Computed values

freestanding HfO₂ membrane with (100) faces and 3 cation layers, derived from the tetragonal P42/nmc polymorph, bare slab, Miller indices for a 3.6 × 3.6 × 5.2 Å cell by PBEsol on r²SCAN+rVV10 geometries (remark: not checked against measurements; the film left that phase as it relaxed, and what it became depends on the search) -> surface excess energy per unit area relative to the parent crystal, averaged over both sides 1.450 J/m^2, energy with respect to the bulk monoclinic (P21/c) phase 1244.2 meV per cation, absolute difference in E_vac between the top and bottom surfaces 0.00 eV
freestanding (011)-oriented Hf₀.₅Zr₀.₅O₂ thin film 8 cation layers thick, cut from the ferroelectric orthorhombic Pca2_1 phase, P ∥ c, alternating Hf/Zr planes, 1 HF(ads)/37 Å² on each face by LDA on r²SCAN+rVV10 geometries (remark: not checked against measurements; includes the effect of the field from its faces' net charge; it may have no barrier to the lower form; only metastable) -> surface excess energy per unit area relative to the parent crystal and gaseous HF at 0 K, averaged over both sides 0.746 J/m^2, energy with respect to the bulk monoclinic (P21/c) phase and isolated HF at 0 K 261.5 meV per cation